## reaction HfH4(g) + e⁻ → HfH3⁺(g) + H(g) + 2e⁻
r2SCAN-D4//ωB97X-D3(BJ) results
remark: not checked against measurements
E_th (thermochemical, 0 K): 10.71 eV